We ran r2SCAN+D3(BJ) on a V(Sc)^× center (site 1 of 4) in ordered YSc2.5Ga0.5N4 (space group C222, #21) (32-atom supercell, elemental reference states) and found that its formation energy is 9.2 eV.
We ran HSE06 on an In(Au)^× center in BaAuIn2Ge (space group I4mm, #107) (25-atom supercell, elemental reference states) (remark: doubtful: it includes the strain energy of another functional's geometry) and found that its formation energy is 0.9 eV.
We ran vdW-DF2 on a neutral Al vacancy (next to 3 N) in GaAlNAs (space group Cm) (36-atom cell, from the pure elements) (remark: doubtful: it includes the strain energy of another functional's geometry) and found that its formation energy is 3.8 eV.
When a Vac(V)^× center in vanadium(III) chloride (space group P-31m, #162) (24-atom host supercell, V-rich regime) is calculated with r2SCAN+D3(BJ) (remark: doubtful: the run may have ended in a false, metastable or unconverged electronic or spin state), the formation energy is 5.5 eV.
We ran LDA on a N(i)^× center in alpha2-trititanium aluminide (24-atom host supercell, Al-rich regime) (remark: doubtful: it includes the strain energy of another functional's geometry) and found that its formation energy is -4.8 eV.
We ran LDA on a Br(i)^× center in LiBrF4 (space group I-4, #82) (48-atom supercell, elemental reference states) (remark: doubtful: it includes the strain energy of another functional's geometry) and found that its formation energy is 1.2 eV.
We ran r2SCAN on a neutral Ge vacancy (10-fold site) in LaGe5 (space group Immm) (24-atom cell, Ge-rich) and found that its formation energy is -0.4 eV.
We ran mBEEF on a V(Ti)^× center in TiNi3Si4 (space group Pm, #6) (32-atom supercell, elemental reference states) (remark: doubtful: it includes the strain energy of another functional's geometry) and found that its formation energy is 2.3 eV.
We ran PBEsol on a neutral O vacancy (site 2 of 3) in SrIrZnO5 (space group C2/c) (32-atom cell, from the pure elements) (remark: doubtful: the cells may be in different spin or electronic states, so their differences needn't come from the stated change) and found that its formation energy is 2.4 eV.
When a V(In)^× center (site 5 of 7) in In7N6As (space group P1, #1) (28-atom supercell, elemental reference states) is calculated with PET-OMat-S (machine-learned potential), the formation energy is 2.4 eV.
When a Zr(i)^× center in Ba3ZrTa2O9 (space group P4/mmm, #123) (30-atom supercell, elemental reference states) is calculated with MACE-MPA-0 (machine-learned potential), the formation energy is 6.8 eV.
When a K(i)^× center in CsKSiH6 (space group F-43m, #216) (72-atom supercell, elemental reference states) is calculated with r2SCAN (remark: doubtful), the formation energy is 0.9 eV.
We ran HSE06 on a V(Pt)^× center (5-fold site) in La2Pt3InSi4 (space group P-4m2, #115) (30-atom supercell, elemental reference states) (remark: doubtful: it includes the strain energy of another functional's geometry) and found that its formation energy is 3.1 eV.
We ran r2SCAN+D3(BJ) on a S(Cu)^× center in Sr2Cu2SSeF2 (space group P4mm, #99) (32-atom supercell, elemental reference states) (remark: doubtful: it includes the strain energy of another functional's geometry) and found that its formation energy is 1.5 eV.
When a B(i)^× center in CaLa3Pd12 (space group P4/mmm, #123) (32-atom supercell, elemental reference states) is calculated with PBEsol, the formation energy is -1.4 eV.
We ran PET-OMat-S (machine-learned potential) on a V(Ti)^× center in Ti2CrCo (space group P4/mmm, #123) (32-atom supercell, elemental reference states) and found that its formation energy is 3.4 eV.
When an As(Mn)^× center in MnRu2As (space group P4/mmm, #123) (32-atom supercell, elemental reference states) is calculated with r2SCAN+rVV10, the formation energy is 0.9 eV.
When a V(In)^× center (site 3 of 7) in In7PAs4Sb2 (space group R3m, #160) (42-atom supercell, elemental reference states) is calculated with SevenNet-0 (machine-learned potential), the formation energy is 0.6 eV.
We ran MACE-MPA-0 (machine-learned potential) on a V(Sn)^× center (site 2 of 7) in ordered Sn0.4375Ge0.5625 (space group P3m1, #156) (48-atom host supercell, Ge-rich regime) and found that its formation energy is 1.7 eV.
We ran r2SCAN on a V(O)^× center (site 2 of 2) in Sr2CdO3 (space group Immm, #71) (30-atom supercell, elemental reference states) and found that its formation energy is 4.9 eV.
When a V(Co)^× center (site 2 of 2) in Sc5Co2Au (space group Fmmm, #69) (32-atom supercell, elemental reference states) is calculated with HSE06 (remark: doubtful: it includes the strain energy of another functional's geometry), the formation energy is 0.4 eV.
When a Li(i)^× center in SnHf2MoS8 (space group C2/m, #12) (24-atom supercell, elemental reference states) is calculated with r2SCAN, the formation energy is -2.5 eV.
When a V(Zn)^× center (site 2 of 2) in CuZn2GaSe4 (space group R3m, #160) (32-atom supercell, elemental reference states) is calculated with PBEsol, the formation energy is 0.3 eV.
When a Pd(Ga)^× center in Pd4CuGaAs (space group P4/mmm, #123) (28-atom supercell, elemental reference states) is calculated with r2SCAN, the formation energy is 1.2 eV.
When a V(Sc)^× center in ScHf2NiCu2Al3 (space group Amm2, #38) (36-atom supercell, elemental reference states) is calculated with r2SCAN, the formation energy is 3.9 eV.
We ran LDA on a N(C)^× center in Mg2Zr4CN (space group P-3m1, #164) (32-atom supercell, elemental reference states) (remark: doubtful: it includes the strain energy of another functional's geometry) and found that its formation energy is -2.6 eV.
We ran r2SCAN+rVV10 on a neutral vanadium-on-Cr antisite defect (next to 2 Cr and 6 V) in V3Cr5 (space group Im-3m, #229) (32-atom host supercell, Cr-rich regime) and found that its formation energy is -0.3 eV.
When a S(W)^× center in a sheet of ordered W0.5Mo0.5S2 (24-atom supercell, elemental reference states) is calculated with r2SCAN, the formation energy is 6.3 eV.
We ran r2SCAN+SOC on a V(Si)^× center (site 6 of 6) in ordered Ge2.5Si4.5C (space group Pmm2, #25) (32-atom supercell, elemental reference states) (remark: doubtful: it includes the strain energy of another functional's geometry) and found that its formation energy is 3.0 eV.
When a neutral Co vacancy in FrCoBr3 (space group P63/mmc) (30-atom cell, from the pure elements) is calculated with r2SCAN, the formation energy is 3.2 eV.
We ran r2SCAN+SOC on a neutral C vacancy in Ti4SiC2Sb (space group P-6m2) (32-atom cell, from the pure elements) and found that its formation energy is 3.1 eV.
We ran r2SCAN+D3(BJ) on a Se(Br)^× center in AuSe6Br2 (space group P-1, #2) (27-atom supercell, elemental reference states) and found that its formation energy is 0.8 eV.